Computed values

W3VS7Te [P3m1, trigonal], ferromagnetic configuration by rev-vdW-DF2 => lattice constant a 3.208 Å, lattice constant c 25.08 Å, density 7.088 g/cm³, mean distance to the nearest neighbour 2.427 Å